Simulation summary

LAK on r2SCAN geometries gives an O atom (bonded to 3 In; 3.49 Å from the defect) at interstitial H (charge -1; as H on metal; nearest metals Ga at 1.6 Å, Ga at 2.5 Å, In at 2.7 Å, Ga at 3.2 Å and Ga at 3.8 Å) in InGaZnO4 in a low-density amorphous state at 5.24 g/cm³ (remark: such values missed their lab check; a learned potential made the glass; usually not the lowest form at this charge) a ¹⁷O quadrupolar coupling constant C_Q of 5.21 MHz.